Computed values

We ran PBEsol (partly with r2SCAN force constants) + T-matrix and Boltzmann transport on Hf on Al's site in AlSb (space group F-43m) (charge +1, no free-carrier scattering, 1e20 defects/cm³) (remark: the same calculation in r2SCAN missed its lab check on dopants that give free carriers; the defect's scattering is probably a little low) and found that its reduction in lattice thermal conductivity at 300 K is 63 % and its additional thermal resistivity at 300 K is 42 m K/kW.

When a surface Co atom (bonded to H and 9 Co, and to Si of the adsorbate; 0.1 Å above the adsorbate-free surface's top heavy atom; one of 4 alike) beside intact adsorbed Si2H6 on pristine Co(0001) (coverage 1.19 per nm²) is calculated with r2SCAN ΔSCF on r2SCAN+rVV10 geometries (remark: its lab check passed, but had no case like this; partly dissociated, with a bond stretched by over 18%; at best metastable, as a reacted form is lower; about the mean of a spin-split line), the Co 2p3/2 binding energy shift relative to the substrate peak is 0.04 eV, the Co 2p3/2 initial-state shift vs. the substrate line is -0.16 eV and the final-state term of ΔE_B(Co 2p3/2) relative to the substrate peak is 0.20 eV.

We ran HSE06 on a Mg–Li defect pair (Mg_{Si}–Li_{i}) in quartz (SiO2) (space group P3_221) (net spin 1 μB at charge 0 and 0 μB at charge -1) (remark: other motions may carry the capture; the carrier moves to other atoms on the way, and a lower barrier may exist; such barriers missed their lab check, and real ones can be far lower) and found that its Marcus activation energy for hole capture by the defect in charge state -1 is 0.12 eV.

When a parallel bilayer of GaSe-type InS on ZrSe2 with its upper layer shifted 1/6 of the cell's long diagonal from AbC CaaC stacking (sites lettered from the bottom, anions in capitals, strained to a common lattice, AbC AbbA is at 1/3) is calculated with r2SCAN+rVV10 (remark: not checked against measurements), the energy relative to AbC AbbA stacking is 52.42 meV per unit cell, the spacing of the atomic planes bounding the van der Waals gap is 3.434 angstrom and the change in electrostatic potential from the bottom vacuum to the top vacuum is 54.1 mV.